compound & system & theory & remark & result \\
\hline
the reaction Ta(NH)I4* → Ta(HI)NI3* on N-terminated ε-TaN(10-11) & - & harmonic transition-state theory on r2SCAN+rVV10//rev-vdW-DF2 & the same calculation in rev-vdW-DF2 missed its lab check on barriers; the path's real top is probably higher; probably too high; only an estimate, as no saddle converged & log10 of the forward rate constant in s⁻¹ (200 °C) -2.3; log10 of the forward rate constant in s⁻¹ (300 °C) 0.7; log10 of the forward rate constant in s⁻¹ (400 °C) 2.8; log10 of the backward rate constant in s⁻¹ (300 °C) 11.0 \\
HI(ads) → H(ads) + I(ads) over Ru(0001) at 2.9 nm⁻² PF3 precoverage & 1.02 nm² surface supercell & harmonic transition-state theory on r2SCAN+rVV10//rev-vdW-DF2 & the same calculation in rev-vdW-DF2 missed its lab check on clean surfaces' barriers; the saddle is mainly another motion than the bond's breaking & log10 of the forward rate constant in s⁻¹ (200 °C) 12.6; log10 of the forward rate constant in s⁻¹ (300 °C) 12.7; log10 of the forward rate constant in s⁻¹ (400 °C) 12.7; log10 of the backward rate constant in s⁻¹ (300 °C, per site at unit coverages) -6.8 \\
H2O* + O* → 2 OH* on the Ir(100) surface & - & harmonic transition-state theory on rev-vdW-DF2 & this method missed its lab check on barriers; a lower minimum lies just before the saddle & log10 of the forward rate constant in s⁻¹ (200 °C, per site at unit coverages) 13.0; log10 of the forward rate constant in s⁻¹ (300 °C, per site at unit coverages) 13.1; log10 of the forward rate constant in s⁻¹ (400 °C, per site at unit coverages) 13.1 \\
the reaction CH3CH2OH* → CH2CH2OH* + H* on Mo(110) precovered with 1.8 CH2CHCHCH2 per nm² & 1.12 nm² cell & harmonic transition-state theory on RPBE//rev-vdW-DF2 & the layer has a lower arrangement that the search missed & log10 of the forward rate constant in s⁻¹ (200 °C) 2.9; log10 of the forward rate constant in s⁻¹ (300 °C) 4.6; log10 of the forward rate constant in s⁻¹ (400 °C) 5.8; log10 of the backward rate constant in s⁻¹ (300 °C, per site at unit coverages) 3.8 \\
elementary step CH3CCHC(CH2)O* → CH3CCHCCH2* + O* on the Al/Cu-terminated θ-CuAl2(101) surface & - & harmonic transition-state theory on r2SCAN+rVV10//rev-vdW-DF2 & the same calculation in rev-vdW-DF2 missed its lab check on barriers & log10 of the forward rate constant in s⁻¹ (200 °C) 10.1; log10 of the forward rate constant in s⁻¹ (300 °C) 10.6; log10 of the forward rate constant in s⁻¹ (400 °C) 11.0; log10 of the backward rate constant in s⁻¹ (300 °C, per site at unit coverages) 0.0 \\
the reaction Co(acac)2* → Co(acac)* + acac* on Si-terminated CoSi2(111) precovered with 5.4 Cl per nm² & 1.49 nm² cell, acac: acetylacetonate & harmonic transition-state theory on optB88-vdW//rev-vdW-DF2 & the same calculation in rev-vdW-DF2 missed its lab check on clean surfaces' barriers; a lower path may have been missed; DFT didn't follow the whole path; may be too fast, as any rise to the separated fragments isn't counted & log10 of the forward rate constant in s⁻¹ (200 °C) 10.9; log10 of the forward rate constant in s⁻¹ (300 °C) 11.3; log10 of the forward rate constant in s⁻¹ (400 °C) 11.7; log10 of the reaction probability per collision from the gas (300 °C, if the layer doesn't block it) 0.0 \\
reaction AlH(N(CH3)2)2* → AlH(N(CH3)2)* + N(CH3)2* on Al-terminated D023-ZrAl3(110) & - & harmonic transition-state theory on optB88-vdW//rev-vdW-DF2 & the same calculation in rev-vdW-DF2 missed its lab check on barriers & log10 of the forward rate constant in s⁻¹ (200 °C) 4.8; log10 of the forward rate constant in s⁻¹ (300 °C) 6.4; log10 of the forward rate constant in s⁻¹ (400 °C) 7.5; log10 of the backward rate constant in s⁻¹ (300 °C, per site at unit coverages) 4.9; log10 of the reaction probability per collision from the gas (300 °C) 0.0 \\
reaction Rh(cod)(Cp)* → Rh(Cp)* + cod* on Rh(211) precovered with 7.3 CO per nm² & 1.78 nm² cell, cod: 1,5-cyclooctadiene & harmonic transition-state theory on optB88-vdW//rev-vdW-DF2 & the same calculation in rev-vdW-DF2 missed its lab check on clean surfaces' barriers; an adsorbate's ring lies on the surface, and has nearly left its metal; the barrier may be far too high, as the path may not begin at the reactant's lowest pose; DFT didn't follow the whole path; may be too fast, as any rise to the separated fragments isn't counted & log10 of the forward rate constant in s⁻¹ (200 °C) 1.7; log10 of the forward rate constant in s⁻¹ (300 °C) 3.7; log10 of the forward rate constant in s⁻¹ (400 °C) 5.1 \\
reaction IrCl(CO)3* → IrCl(CO)2* + CO* on Si-terminated IrSi(011) (axes b < a < c) precovered with 19.1 Ir per nm² & 1.57 nm² surface supercell & harmonic transition-state theory on r2SCAN+rVV10//rev-vdW-DF2 & the same calculation in rev-vdW-DF2 missed its lab check on clean surfaces' barriers; an adsorbed state may be short-lived; it may split as it lands; may be too fast, as any rise to the separated fragments isn't counted & log10 of the forward rate constant in s⁻¹ (200 °C) 12.7; log10 of the forward rate constant in s⁻¹ (300 °C) 12.7; log10 of the forward rate constant in s⁻¹ (400 °C) 12.7 \\
reaction Pt(MeCp)(CH3)3* → Pt(cyclo[C(CH2)CHCHCHCH])(CH3)3* + H* on Pt(111) & - & harmonic transition-state theory on RPBE//rev-vdW-DF2 & the reactant is unbound in this method, so this means little & log10 of the forward rate constant in s⁻¹ (200 °C) 4.1; log10 of the forward rate constant in s⁻¹ (300 °C) 5.7; log10 of the forward rate constant in s⁻¹ (400 °C) 6.9 \\
CH2C(CH)CH2* → CH2C(CH)CH* + H* on Al/Ru-terminated RuAl(110) & - & harmonic transition-state theory on rev-vdW-DF2 & this method missed its lab check on barriers & log10 of the forward rate constant in s⁻¹ (200 °C) 8.0; log10 of the forward rate constant in s⁻¹ (300 °C) 8.9; log10 of the forward rate constant in s⁻¹ (400 °C) 9.5; log10 of the backward rate constant in s⁻¹ (300 °C, per site at unit coverages) 8.4 \\
the reaction Co(iPr-dad)2* → Co(CH3CH(CH3)NCHCNCH(CH3)CH3)(iPr-dad)* + H* on Co/Si-terminated CoSi(100) precovered with 14.1 Si per nm² & 1.56 nm² cell, iPr-dad: 1,4-diisopropyl-1,4-diazabutadiene & harmonic transition-state theory on optB88-vdW//rev-vdW-DF2 & the same calculation in rev-vdW-DF2 missed its lab check on clean surfaces' barriers; the surface itself rearranges; may be too fast, as any rise to the separated fragments isn't counted & log10 of the forward rate constant in s⁻¹ (200 °C) 3.7; log10 of the forward rate constant in s⁻¹ (300 °C) 5.4; log10 of the forward rate constant in s⁻¹ (400 °C) 6.7; log10 of the reaction probability per collision from the gas (300 °C) 0.0 \\